Computed values

Task: estimate the rev-vdW-DF2 result for O diffusion into the Al-terminated θ-CuAl₂(001) surface (1.4 × 10¹⁴ O atoms/cm², from the preferred adsorption site to the preferred site up to 2.15 Å below the surface) (remark: not checked against measurements).
Answer: overall electronic energy barrier (w/o ZPVE) 1.72 eV, ZPE correction to the activation energy -0.02 eV and frequency prefactor evaluated at 300 °C 6.9e+12 s⁻¹

Q: What does rev-vdW-DF2 give for H migration at Mo(110) (toward the bulk) (hydrogen at 1.8 atoms per nm², moving from its lowest energy minimum at depths up to 2.15 Å to its lowest at depths of 2.15 to 4.3 Å)?
A: The overall electronic energy barrier (w/o ZPVE) is 0.25 eV, the ZPE correction to the activation energy is -0.03 eV and the frequency prefactor evaluated at 300 °C is 1.1e+13 s⁻¹.

Q: What does r²SCAN+rVV10 give for the ligand transfer F* + SiHCl(CH3)2 → Cl* + SiHF(CH3)2, which hands Cl to a top Hf atom (originally bonded to 5 F and 3 O) on fluorinated m-HfO₂(1̄11) with 18.3 F/nm² (A = 1.31 nm² per surface cell) (remark: this method missed its lab check on barriers; a lower path may exist; includes a rearrangement after desorption; the starting site has a lower form; the surface is metastable, as it has a lower form)?
A: The overall energy barrier, desorption included (largest energy rise from any state to any later state) is 1.68 eV.

Q: What does rev-vdW-DF2//r²SCAN+rVV10 give for the etch step (*Si)SiF3 + F(g) → *Si• + SiF4(g) (F• breaking the last Si-Si back bond; once the site has reacted with 2 F2) on F-terminated Si₀.₅Ge₀.₅(100)-(2×1) surface with one F per dimer atom (initial bond lengths of one Si at the site: Si–F 1.56, 1.59 and 1.60 Å, Si–Si 2.34 Å, 1.22 nm² surface cell) (remark: r2SCAN+rVV10 missed its lab check on barriers; its electronic state is in doubt; no saddle was found; one random arrangement of the alloy; semilocal DFT tends to lower or remove radicals' barriers)?
A: The overall energy barrier, desorption included (largest energy rise from any state to any later state) is 0.42 eV.

Task: estimate the HSE06-D3(BJ)//r²SCAN+rVV10 with a CCSD(T) cluster correction result for the reaction Cl(g) + H* → HCl(g) (abstraction by a radical) at a surface Si atom that is rebonded to a step on hydrogen-passivated silicon (001) 2×1 surface having SB steps with rebonded edge atoms (lateral cell area of 4.73 nm²) (remark: r2SCAN+rVV10 missed its lab check on barriers; no saddle was found; the barrier from the intact adsorbed state is unknown; the path is probably at a poor site).
Answer: overall activation energy, largest rise from any state to a later one, with desorption included 0.14 eV

Task: estimate the HSE06-D3(BJ)//r²SCAN+rVV10 with a ωB97M-V cluster correction result for the etch step (*Si)GeCl3 + H(g) → *Si• + GeHCl3(g) (H• breaking the last Ge-Si back bond, from the Ge side) on Si(111):H with one H per top Si (A = 1.15 nm² per surface cell) (remark: r2SCAN+rVV10 missed its lab check on barriers; its electronic state is in doubt; semilocal DFT tends to lower or remove radicals' barriers; the saddle covers only a later part of the step).
Answer: overall energy barrier, desorption included (largest energy rise from any state to any later state) 0.43 eV

Q: What does BEEF-vdW on rescaled rev-vdW-DF2 geometries give for O penetration into CoSi(100) (Co/Si termination) (oxygen at 1.3 atoms per nm², moving from its lowest energy minimum at depths up to 2.15 Å to its lowest at depths of 2.15 to 4.3 Å) (remark: not checked against measurements; a lower route may have been missed)?
A: The overall electronic energy barrier (w/o ZPVE) is 1.43 eV.

Task: estimate the RPBE//r²SCAN+rVV10 result for the etch step *IrBr + *Br → IrBr2(g) (the Ir is an adatom, and takes Br from the terrace) on Ir(111) with 3.9 Br per nm² on its terrace (1.02 nm² cell) (remark: not checked against measurements; its electronic state is in doubt; the open-shell product is less sure).
Answer: overall energy barrier, desorption included (largest energy rise from any state to any later state) 3.13 eV

Task: estimate the RPBE on rescaled rev-vdW-DF2 geometries result for outward N diffusion at Rh(111) (3 N* per cell, areal density 5.3 nm⁻², weakest-binding N emerging from its minimum-energy site ≤ 2.15 Å deep to its minimum-energy surface site, other N* staying adsorbed) (remark: not checked against measurements).
Answer: overall electronic energy barrier (w/o ZPVE) 0.50 eV

Task: estimate the RPBE//r²SCAN+rVV10 result for the reaction O-H* + In(acac)3 → O-In(acac)2* + Hacac (first ligand exchange) on amorphous InGaZnO4 with 6.9 OH per nm² (1.16 nm² cell) (remark: r2SCAN+rVV10 missed its lab check on barriers; one patch of a glass that a learned potential made).
Answer: overall activation energy, largest rise from any state to a later one, with desorption included 2.15 eV

Task: estimate the RPBE//r²SCAN+rVV10 result for the etch step *WO2 + *Cl → WO2Cl(g) (the W is an adatom, and takes Cl from the terrace) on W(110) with 0.9 Cl/nm² on the terrace (A = 1.13 nm² per surface cell) (remark: not checked against measurements; a higher saddle may lie on the way; the open-shell product is less sure).
Answer: overall energy barrier, desorption included (largest energy rise from any state to any later state) 4.28 eV

Task: estimate the r²SCAN+rVV10 on rescaled rev-vdW-DF2 geometries result for outward hopping of Cl at the Al termination of RuAl(100) (1.4 Cl atoms/nm², from the most stable subsurface site within 2.15 Å of the surface to the most stable surface site) (remark: not checked against measurements; a host atom moved far off its site; a lower route may have been missed; the saddle leads to a state with a displaced host atom).
Answer: overall electronic energy barrier (w/o ZPVE) 1.10 eV